Calculated properties

DFT (PBEsol) predicts that an adsorbed silver cluster of 6 atoms on clean RuAl(110) (energetically preferred flat adsorption geometry) has a shortest Ag-Ag distance within the cluster of 2.84 Å, a shortest distance to a surface Ru atom of 2.63 Å, a net Bader charge on the cluster of -1.03 e, a net Hirshfeld spin moment on the cluster of 0.0 μB and an adhesion energy against the free cluster frozen in this shape (positive if bound) of 9.34 eV.
r2SCAN+rVV10 predicts that a cluster of 3 Ag atoms on the clean rutile TiO2(110) surface (energetically preferred flat adsorption geometry) (remark: depends on the slab's thickness) has a shortest Ag-Ag distance within the cluster of 2.65 Å, a shortest distance to a surface O atom of 2.35 Å, a net Bader charge on the cluster of 0.82 e, a net Hirshfeld spin moment on the cluster of 0.0 μB and an adhesion energy against the free cluster frozen in this shape (positive if bound) of 3.03 eV.